DFT results

the electron-attachment-induced fragmentation of vapor-phase CBrI2 into CBrI⁻ and neutral I was studied in PBE0-D3(BJ)//ωB97X-D3(BJ) (remark: not checked against measurements), where its thermochemical threshold E_th(0 K) equals -0.15 eV.

Within B2GP-PLYP-D3(BJ)//ωB97X-D3(BJ), the CH3CFCF3⁺ + F + 2e⁻ channel in electron ionization of gaseous CF3CF2CH3 (parent molecule: 1,1,1,2,2-pentafluoropropane) (remark: this method's mean absolute error is over its lab check's limit) is found to have a thermochemical threshold E_th(0 K) of 13.53 eV.

the gas-phase DEA pathway of WCl5(NH2) with WCl5⁻ as the ionic fragment and NH2 as the neutral fragment was studied in PBE0-D3(BJ)//ωB97X-D3(BJ) (remark: not checked against measurements), where its thermochemical threshold E_th(0 K) equals -1.04 eV.

the gas-phase dissociative ionization e⁻ + SiH2(NCMe) → SiH(NCMe) + H⁺ + 2 e⁻ (NCMe: acetonitrile) was studied in CCSD(T)//ωB97X-D3(BJ) (remark: not checked against measurements), where its thermochemical threshold E_th(0 K) equals 16.76 eV.

the gas-phase dissociative electron attachment e⁻ + TaCl4(dmp) → TaCl3(dmp) + Cl⁻ (dmp: 3-dimethylaminopropyl) was studied in ωB97M-V//ωB97X-D3(BJ) (remark: not checked against measurements), where its thermochemical threshold E_th(0 K) equals 0.14 eV.

the gas-phase dissociative electron attachment e⁻ + HfCpH2 → HfCpH⁻ + H was studied in r2SCAN-D4//ωB97X-D3(BJ) (remark: not checked against measurements), where its thermochemical threshold E_th(0 K) equals 2.71 eV.

Within PBE0-D3(BJ)//ωB97X-D3(BJ), the gas-phase dissociative electron attachment e⁻ + NMe3 → CH2NMe2⁻ + H (parent molecule: trimethylamine) (remark: not checked against measurements) is found to have a thermochemical threshold E_th(0 K) of 4.18 eV.

Within ωB97M-V//ωB97X-D3(BJ), the gas-phase dissociative ionization e⁻ + W(O)Me → WO + CH3⁺ + 2 e⁻ (remark: not checked against measurements; a ground state's spin is unsure) is found to have a thermochemical threshold E_th(0 K) of 12.40 eV.